First-principles data

monoclinic V2O3(SeO4)2 (P2_1/c)
functional: HSE06
calculated band gap E_g: 3.99 eV

tetragonal BaAg2SiSe4 (I-42m)
functional: HSE06
calculated band gap E_g: 1.24 eV
experiment: band gap = 1.83 eV (tetragonal)

AlZr4N3 (P63/mmc)
functional: HSE06
calculated band gap E_g: 0.00 eV

rhombohedral KAu31S16 (R-3m)
functional: B3LYP
calculated band gap E_g: 3.02 eV

orthorhombic ZnBeGe2N4 (Pmn2_1)
functional: HSE06
calculated band gap E_g: 3.85 eV

triclinic Ru11ReO48 (P1)
functional: HSE06
calculated band gap E_g: 2.09 eV

HgZn4S5 (R3m)
functional: DD-r²SCANH with spin-orbit coupling
calculated band gap E_g: 2.32 eV

tetragonal Ba2HfTiO6 (P4mm)
functional: HSE06
calculated band gap E_g: 4.07 eV
experiment: BaHf0.5Ti0.5O3 (alloy, amorphous): optical gap = 4.6 eV (film, spectroscopic ellipsometry)